DFT results

In-Ga-O in the amorphous phase (In:Ga at. ratio 2:1), O atom (bonded to 1 In and 2 Ga at 1.83 to 2.16 Å), pristine, quenched model 7 | HSE06 on r2SCAN geometries (remark: such values missed their lab check; a learned potential made the glass) | oxygen-17 quadrupolar coupling C_Q: 2.36 MHz
a-In–Ga–Zn–O with cation ratio In:Ga:Zn = 2:1:1, O atom (bonded to 2 In and 1 Ga; 3.89 Å from the defect) at an O vacancy with one H 2.6 Å away (charge -1; as H on metal; the missing O was bonded to 3 In; the metals nearest to the vacant site are In at 1.7 Å, In at 1.8 Å, In at 2.3 Å, In at 3.1 Å and Ga at 3.4 Å) | LAK on r2SCAN geometries (remark: such values missed their lab check; a learned potential made the glass; it may ionize in a larger cell; metals trap two of the electrons, and in HSE06 such forms are almost never as stable as charge +1) | oxygen-17 quadrupolar coupling C_Q: 3.29 MHz
In-Zn-O in the amorphous phase (In:Zn at. ratio 1:3), O atom (neighbours Zn at 1.96 Å (which has 4 O), Zn at 2.02 Å (3 O), Zn at 2.09 Å (4 O), In at 2.23 Å (6 O); 2.58 Å from the defect) at interstitial H (charge -1; as H on metal; nearest metals Zn at 1.6 Å, Zn at 1.7 Å, Zn at 2.7 Å, In at 2.9 Å and Zn at 3.2 Å) | HSE06 on r2SCAN geometries (remark: such values missed their lab check; a learned potential made the glass; usually not the lowest form at this charge; includes a lasting rearrangement of the glass) | oxygen-17 quadrupolar coupling C_Q: 2.72 MHz | η (EFG): 0.53
amorphous In-Zn oxide (In:Zn = 1:1), O atom (bonded to 1 In and 2 Zn; 2.72 Å from the defect) at interstitial H (charge -1; as H on metal; nearest metals Zn at 1.6 Å, Zn at 1.7 Å, In at 3.3 Å, Zn at 3.5 Å and In at 3.6 Å) | r²SCAN (remark: such values missed their lab check; a learned potential made the glass; usually not the lowest form at this charge; the sign means little, as η is near 1) | oxygen-17 quadrupolar coupling C_Q: 5.03 MHz | η (EFG): 0.91
amorphous In-Ga oxide (In:Ga = 1:2), O atom (bonded to 1 In and 2 Ga at 1.81 to 2.28 Å) (the lower in coupling of 2 such), defect-free, quenched sample 8 | r²SCAN (remark: such values missed their lab check; a learned potential made the glass) | oxygen-17 quadrupolar coupling C_Q: 4.69 MHz | η (EFG): 0.61
a-In–Ga–Zn–O with cation ratio In:Ga:Zn = 2:3:1, O atom (bonded to 2 In and 1 Ga; 3.26 Å from the defect) at an O vacancy (charge 0; the missing O was bonded to 3 In and 1 Ga; nearest metals In at 1.7 Å, In at 2.3 Å, Ga at 2.5 Å, Ga at 2.8 Å and In at 2.8 Å) | r²SCAN (remark: such values missed their lab check; a learned potential made the glass) | oxygen-17 quadrupolar coupling C_Q: 5.12 MHz | η (EFG): 0.44
a-In–Ga–Zn–O with cation ratio In:Ga:Zn = 3:1:2, O atom (bonded to 2 In and 1 Zn; to 3 In and 1 Zn without the defect; 2.63 Å from the defect) at an O vacancy with one H 4.0 Å away (charge -1; as H on metal; the missing O was bonded to 2 In and 2 Zn; the metals nearest to the vacant site are In at 1.3 Å, In at 1.7 Å, In at 2.8 Å, Zn at 3.8 Å and Ga at 3.8 Å) | LAK on r2SCAN geometries (remark: such values missed their lab check; a learned potential made the glass; metals trap two of the electrons, and in HSE06 such forms are almost never as stable as charge +1) | oxygen-17 quadrupolar coupling C_Q: 4.93 MHz
Ga-Zn-O in the amorphous phase (Ga:Zn at. ratio 1:1), O atom (bonded to 1 Ga and 2 Zn at 1.83 to 1.99 Å) (the higher in coupling of 2 such), pristine, quenched model 7 | HSE06 on r2SCAN geometries (remark: such values missed their lab check; a learned potential made the glass) | oxygen-17 quadrupolar coupling C_Q: 3.98 MHz
a-In–Ga–Zn–O with cation ratio In:Ga:Zn = 1:1:2, O atom (bonded to 1 In and 2 Ga at 1.84 to 2.11 Å), pristine, quenched model 7 | HSE06 on r2SCAN geometries (remark: such values missed their lab check; a learned potential made the glass) | oxygen-17 quadrupolar coupling C_Q: 6.14 MHz
a-In–Ga–Zn–O with cation ratio In:Ga:Zn = 3:2:1, O atom (bonded to 2 In, 1 Ga and 1 Zn at 1.88 to 2.65 Å), pristine, quenched model 6 | r²SCAN (remark: such values missed their lab check; a learned potential made the glass) | oxygen-17 quadrupolar coupling C_Q: 4.55 MHz | η (EFG): 0.52
amorphous Ga2O3, O atom (bonded to 3 Ga at 1.85 to 2.04 Å), pristine, quenched model 8 | HSE06 on r2SCAN geometries (remark: such values missed their lab check; a learned potential made the glass) | oxygen-17 quadrupolar coupling C_Q: 5.84 MHz
a-In–Ga–Zn–O with cation ratio In:Ga:Zn = 1:3:2, O atom (bonded to 2 Ga and 1 Zn at 1.84 to 2.01 Å), pristine, quenched model 6 | HSE06 on r2SCAN geometries (remark: such values missed their lab check; a learned potential made the glass) | oxygen-17 quadrupolar coupling C_Q: 5.72 MHz
In-Zn-O in the amorphous phase (In:Zn at. ratio 2:1), O atom (bonded to 4 In at 2.17 to 2.36 Å), pristine, quenched model 8 | HSE06 on r2SCAN geometries (remark: such values missed their lab check; a learned potential made the glass) | oxygen-17 quadrupolar coupling C_Q: 2.01 MHz
amorphous In-Ga-Zn oxide (In:Ga:Zn = 2:1:3), O atom (of a hydroxyl; neighbours Zn at 1.99 Å (which has 4 O), Zn at 2.13 Å (4 O), Zn at 2.16 Å (5 O); H at 0.987 Å; 0.99 Å from the defect) at interstitial H (charge +1; as a hydroxyl; nearest metals Zn at 2.3 Å, Zn at 2.5 Å, Zn at 2.5 Å, Zn at 2.6 Å and Ga at 2.8 Å) | HSE06 on r2SCAN geometries (remark: such values missed their lab check; a learned potential made the glass) | oxygen-17 quadrupolar coupling C_Q: -4.62 MHz | η (EFG): 0.58
In-Zn-O in the amorphous phase (In:Zn at. ratio 5:1), O atom (bonded to 4 In; 3.87 Å from the defect) at interstitial H (charge +1; as a hydroxyl; nearest metals Zn at 2.3 Å, In at 2.4 Å, In at 2.4 Å, In at 2.6 Å and In at 3.7 Å) | r²SCAN (remark: such values missed their lab check; a learned potential made the glass) | oxygen-17 quadrupolar coupling C_Q: -2.33 MHz | η (EFG): 0.67
amorphous In-Ga-Zn oxide (In:Ga:Zn = 4:1:1), O atom (bonded to 4 In at 2.12 to 2.35 Å), defect-free, quenched sample 5 | HSE06 on r2SCAN geometries (remark: such values missed their lab check; a learned potential made the glass) | oxygen-17 quadrupolar coupling C_Q: 2.08 MHz
Ga-Zn-O in the amorphous phase (Ga:Zn at. ratio 1:2), O atom (bonded to 2 Ga and 2 Zn; 3.75 Å from the defect) at interstitial H (charge -1; as a hydroxyl; nearest metals Zn at 2.4 Å, Zn at 2.5 Å, Ga at 2.6 Å, Zn at 2.7 Å and Ga at 3.2 Å) | r²SCAN (remark: such values missed their lab check; a learned potential made the glass; the structure isn't a minimum in HSE06; metals trap two of the electrons, and in HSE06 such forms are almost never as stable as charge +1; includes a lasting rearrangement of the glass) | oxygen-17 quadrupolar coupling C_Q: -3.07 MHz | η (EFG): 0.80
Ga-Zn-O in the amorphous phase (Ga:Zn at. ratio 5:1), O atom (bonded to 3 Ga; 3.60 Å from the defect) at an O vacancy (charge 0; the missing O was bonded to 3 Ga and 1 Zn; nearest metals Ga at 1.6 Å, Ga at 1.8 Å, Ga at 2.1 Å, Zn at 2.7 Å and Ga at 3.5 Å) | LAK on r2SCAN geometries (remark: such values missed their lab check; a learned potential made the glass) | oxygen-17 quadrupolar coupling C_Q: 5.36 MHz
a-In–Ga–Zn–O with cation ratio In:Ga:Zn = 1:2:1, O atom (bonded to 2 Ga and 2 Zn; 3.10 Å from the defect) at an O vacancy (charge 0; the missing O was bonded to 1 In and 2 Ga; nearest metals Ga at 1.6 Å, In at 1.9 Å, Ga at 2.4 Å, Zn at 2.8 Å and In at 3.6 Å) | HSE06 on r2SCAN geometries (remark: such values missed their lab check; a learned potential made the glass) | oxygen-17 quadrupolar coupling C_Q: -1.48 MHz
Ga-Zn-O in the amorphous phase (Ga:Zn at. ratio 1:5), O atom (bonded to 4 Zn; 2.72 Å from the defect) at interstitial H (charge -1; as H on metal; nearest metals Zn at 1.6 Å, Zn at 1.6 Å, Zn at 2.8 Å, Zn at 2.9 Å and Zn at 3.2 Å) | HSE06 on r2SCAN geometries (remark: such values missed their lab check; a learned potential made the glass; usually not the lowest form at this charge; includes a lasting rearrangement of the glass) | oxygen-17 quadrupolar coupling C_Q: -1.26 MHz
Ga-Zn-O in the amorphous phase (Ga:Zn at. ratio 2:1), O atom (bonded to 2 Ga and 1 Zn; 2.94 Å from the defect) at an O vacancy holding two H (charge +2; as one H on metal and a hydroxyl; the missing O was bonded to 2 Ga and 1 Zn; nearest metals Ga at 1.8 Å, Ga at 1.9 Å, Zn at 3.2 Å, Ga at 3.4 Å and Ga at 3.5 Å) | HSE06 on r2SCAN geometries (remark: such values missed their lab check; a learned potential made the glass) | oxygen-17 quadrupolar coupling C_Q: 5.62 MHz
amorphous In-Zn oxide (In:Zn = 1:2), O atom (bonded to 3 In and 1 Zn; 3.06 Å from the defect) at interstitial H (charge +1; as a hydroxyl; nearest metals Zn at 2.4 Å, Zn at 2.5 Å, Zn at 2.6 Å, Zn at 2.7 Å and In at 2.7 Å) | HSE06 on r2SCAN geometries (remark: such values missed their lab check; a learned potential made the glass) | oxygen-17 quadrupolar coupling C_Q: -1.29 MHz
In-Zn-O in the amorphous phase (In:Zn at. ratio 1:5), O atom (bonded to 4 Zn; 3.33 Å from the defect) at an O vacancy (charge +2; the missing O was bonded to 4 Zn; nearest metals Zn at 2.0 Å, Zn at 2.1 Å, Zn at 2.3 Å, Zn at 2.5 Å and Zn at 3.3 Å) | r²SCAN (remark: such values missed their lab check; a learned potential made the glass; includes a lasting rearrangement of the glass; the sign means little, as η is near 1) | oxygen-17 quadrupolar coupling C_Q: 2.88 MHz | η (EFG): 1
In-Ga-O in the amorphous phase (In:Ga at. ratio 1:1), O atom (bonded to 3 In and 1 Ga at 2.00 to 2.19 Å), pristine, quenched model 5 | r²SCAN (remark: such values missed their lab check; a learned potential made the glass) | oxygen-17 quadrupolar coupling C_Q: 2.20 MHz | η (EFG): 0.17
a-In–Ga–Zn–O with cation ratio In:Ga:Zn = 3:1:1, O atom (bonded to 3 In; 1.88 Å from the defect) at interstitial H (charge +1; as a hydroxyl; nearest metals In at 2.4 Å, Zn at 2.5 Å, Zn at 2.6 Å, In at 2.6 Å and In at 2.6 Å) | HSE06 on r2SCAN geometries (remark: such values missed their lab check; a learned potential made the glass) | oxygen-17 quadrupolar coupling C_Q: 5.89 MHz
a-In–Ga–Zn–O with cation ratio In:Ga:Zn = 10:1:1, O atom (bonded to 3 In; 3.26 Å from the defect) at an O vacancy (charge +2; the missing O was bonded to 4 In; nearest metals In at 2.3 Å, In at 2.5 Å, In at 2.5 Å, In at 3.1 Å and In at 3.6 Å) | HSE06 on r2SCAN geometries (remark: such values missed their lab check; a learned potential made the glass) | oxygen-17 quadrupolar coupling C_Q: 5.61 MHz
amorphous In-Ga-Zn oxide (In:Ga:Zn = 1:4:1), O atom (bonded to 1 In and 2 Ga; 2.75 Å from the defect) at an O vacancy holding two H (charge 0; as two H on metals; the missing O was bonded to 3 Ga and 1 Zn; nearest metals Ga at 1.7 Å, Ga at 2.0 Å, Ga at 2.4 Å, Zn at 2.7 Å and Ga at 3.5 Å) | HSE06 on r2SCAN geometries (remark: such values missed their lab check; a learned potential made the glass) | oxygen-17 quadrupolar coupling C_Q: 3.95 MHz
amorphous InGaZnO4 of low density (5.24 g/cm³), O atom (bonded to 3 In; 3.30 Å from the defect) at an O vacancy with one H 2.5 Å away (charge -1; as H on metal; the missing O was bonded to 1 In and 2 Zn; the metals nearest to the vacant site are Zn at 1.2 Å, In at 1.9 Å, Zn at 2.8 Å, Ga at 3.1 Å and Ga at 3.4 Å) | LAK on r2SCAN geometries (remark: such values missed their lab check; a learned potential made the glass; metals trap two of the electrons, and in HSE06 such forms are almost never as stable as charge +1) | oxygen-17 quadrupolar coupling C_Q: 4.40 MHz
a-In–Ga–Zn–O with cation ratio In:Ga:Zn = 5:1:3, O atom (bonded to 2 In and 2 Zn; 3.43 Å from the defect) at interstitial H (charge -1; as a hydroxyl; nearest metals Zn at 2.5 Å, Zn at 2.8 Å, In at 2.8 Å, In at 2.8 Å and Zn at 2.8 Å) | LAK on r2SCAN geometries (remark: such values missed their lab check; a learned potential made the glass; it may ionize in a larger cell; metals trap two of the electrons, and in HSE06 such forms are almost never as stable as charge +1; includes a lasting rearrangement of the glass; the sign means little, as η is near 1) | oxygen-17 quadrupolar coupling C_Q: -2.37 MHz
In-Ga-O in the amorphous phase (In:Ga at. ratio 1:5), O atom (bonded to 1 In and 2 Ga; 2.42 Å from the defect) at an O vacancy holding one H (charge -1; as H on metal; the missing O was bonded to 1 In and 2 Ga; nearest metals Ga at 1.7 Å, In at 1.9 Å, Ga at 2.1 Å, Ga at 3.1 Å and Ga at 3.6 Å) | HSE06 on r2SCAN geometries (remark: such values missed their lab check; a learned potential made the glass; metals trap two of the electrons, and in HSE06 such forms are almost never as stable as charge +1) | oxygen-17 quadrupolar coupling C_Q: 6.30 MHz
In-Ga-O in the amorphous phase (In:Ga at. ratio 3:1), O atom (bonded to 2 In and 1 Ga; 3.39 Å from the defect) at interstitial H (charge +1; as a hydroxyl; nearest metals In at 2.7 Å, In at 2.7 Å, In at 2.8 Å, Ga at 3.1 Å and In at 3.5 Å) | HSE06 on r2SCAN geometries (remark: such values missed their lab check; a learned potential made the glass) | oxygen-17 quadrupolar coupling C_Q: 5.64 MHz